[PBE] monoclinic C1 Ge1 Si2 (space group Cm), As-on-Ge substitution (site 1 of 2), 12.5% As substitution: density of states within about 0.4 eV of the Fermi energy = 0.144 states/eV per atom